Calculated properties

[r2SCAN meta-GGA] CsNbB2O6 in Pmn21: maximum longitudinal piezoelectric strain coefficient = 5.8 pC/N, maximum longitudinal piezoelectric constant e_33 = 0.50 C/m², largest thin-film transverse piezoelectric coefficient e31,f = 0.83 C/m², g_33,max = 70.1 mV m/N, max. harvester FoM e31,f²/ε = 7.4 GPa, minimum principal piezoelectric strain coefficient for a field along the polar axis = -1.4 pC/N